Calculated properties

C3H12GaN (R3m) / r2SCAN / theoretical band-gap energy 6.02 eV
Ti$_5$Co$_6$Ta (#65), external pressure of 10 GPa / r2SCAN (remark: doubtful) / net spin moment 0.53 μ_B/atom